Simulation summary

[band alignment in G0W0 (on r2SCAN's bands)] AgIn3P2Te2 (space group P-4m2), (001) surface: ionisation energy by G0W0 = 5.40 eV, electron affinity by G0W0 at the most stable face = 4.69 eV
[band alignment in G0W0 (on r2SCAN's bands)] MgCd3Se4 (space group P-43m), (110) surface: ionisation energy by G0W0 = 7.11 eV, electron affinity by G0W0 at the most stable face = 4.73 eV
[G0W0@r2SCAN, with the vacuum from r2SCAN] SrY2O4 (space group Pnma), (001) surface, atoms: as cut: ionisation energy by G0W0 = 7.88 eV, electron affinity by G0W0 = 1.81 eV
[band alignment in G0W0 (on r2SCAN's bands)] MgSnAsP (space group I212121), (110) surface (remark: about 0.3 eV less on a face of like energy): ionisation energy by G0W0 = 6.13 eV, electron affinity by G0W0 at the most stable face = 4.24 eV
[band alignment in G0W0 (on r2SCAN's bands)] K3SbSe3(100) surface (space group P2_13) (remark: about 0.7 eV more on a face of like energy): ionisation energy by G0W0 = 5.47 eV, electron affinity by G0W0 = 1.52 eV, margin for making oxygen at pH 7 by G0W0 = 0.21 eV, limiting margin for splitting neutral water by G0W0 at the most stable face = 0.21 eV
[band alignment in G0W0 (on r2SCAN's bands)] NaAlI4(011) surface (space group Pnma): ionisation energy by G0W0 = 8.12 eV, electron affinity by G0W0 at the most stable face = 2.32 eV
[band alignment in G0W0 (on r2SCAN's bands)] LiBiS2(10-14) surface (space group R-3m), atoms: as cut: ionisation energy by G0W0 = 5.63 eV, electron affinity by G0W0 = 3.46 eV
[band alignment in G0W0 (on r2SCAN's bands)] LiAlSe2(010) surface (space group Pna2_1), atoms: as cut: ionisation energy by G0W0 = 7.15 eV, electron affinity by G0W0 = 2.09 eV